Calculated properties

surface reaction BN(ads) → B(ads) + N(ads) on Ru(101̄5)
functional: RPBE//rev-vdW-DF2
activation energy from the adsorbed reactant: 1.43 eV

*MoO₂Cl₂ → *MoO₂Cl + *Cl on NH*-precovered Mo(110), 10.7 NH* nm⁻², 1.12 nm² surface supercell
functional: r2SCAN+rVV10//rev-vdW-DF2
remark: the same calculation in rev-vdW-DF2 missed its lab check on clean surfaces' barriers; the layer rearranges into a higher form than its reference, and a lower one may exist; only an estimate, as no saddle converged
activation energy from the adsorbed reactant: 0.87 eV
TS energy vs. gas-phase reactant: -2.30 eV
ETS(covered) − ETS(clean), both relative to the gas phase: 2.75 eV